DFT results

formula & symmetry & theory & formation energy [eV per atom] \\
\hline
K$_{2}$Te$_{3}$ & Immm, no. 71 & r2SCAN & -0.86 \\
K$_{3}$SbO$_{3}$ & R3m, no. 160 & r2SCAN+rVV10 & -1.55 \\
ordered Na$_{2}$W$_{0.5}$Mo$_{1.5}$O$_{7}$ & P1, no. 1 & r2SCAN+rVV10 & -2.23 \\
NaAcTi$_{2}$O$_{6}$ & Amm2, no. 38 & r2SCAN & -3.34 \\